Simulation summary

1. otherwise Cl-covered Ge(001)-2×1, reaction SnH4(g) → SnH3* + H* (dissociative adsorption) at the two atoms of one dimer (bare Ge and bare Ge), 2.56 nm² cell: HSE06-D3(BJ)//r²SCAN+rVV10 (remark: not checked against measurements) reactant adsorption energy (negative if bound) -1.02 eV, overall reaction energy, from the separated reactants to the product -2.25 eV
2. fluorinated wurtzite ZnO(10-10) at an F density of 11.9 per square nanometre, etch step HBr(g) → Br (on 2 Zn) + H (on 1 O), with the surface's O-Zn formed, and F-Zn and O-Zn parted (HBr splitting its H-Br bond, starting over Zn and O), simulation cell of 1.34 nm²: rev-vdW-DF2//r²SCAN+rVV10 (remark: not checked against measurements; the surface is metastable, as it has a lower form) E_ads of the reactant (negative if bound) -0.27 eV, energy of the product state with respect to the non-interacting reactants -1.08 eV